When the elementary step SiH$_{3}$N(CH$_{3}$)$_{2}$* → N(CH$_{3}$)$_{2}$* + SiH$_{3}$* on the Ru/Si-terminated (110) surface of RuSi in the CsCl structure type is calculated with harmonic transition-state theory on r²SCAN+rVV10//rev-vdW-DF2 (remark: the same calculation in rev-vdW-DF2 missed its lab check on barriers; the saddle has no imaginary mode on a rigid slab; it probably has a faster way to split), the log10 of the forward rate constant in s⁻¹ (200 °C) is 1.6, the log10 of the forward rate constant in s⁻¹ (300 °C) is 3.6, the log10 of the forward rate constant in s⁻¹ (400 °C) is 5.1, the log10 of the backward rate constant in s⁻¹ (300 °C, per site at unit coverages) is 9.2 and the log10 of the reaction probability per collision from the gas (300 °C) is 0.0.
When CH$_{2}$OH* dissociation to HCHO* + H* on the CoSi$_{2}$(110) surface exposing both Co and Si is calculated with harmonic transition-state theory on optB88-vdW//rev-vdW-DF2 (remark: the same calculation in rev-vdW-DF2 missed its lab check on barriers), the log10 of the forward rate constant in s⁻¹ (200 °C) is 10.5, the log10 of the forward rate constant in s⁻¹ (300 °C) is 11.0, the log10 of the forward rate constant in s⁻¹ (400 °C) is 11.3 and the log10 of the backward rate constant in s⁻¹ (300 °C, per site at unit coverages) is 3.6.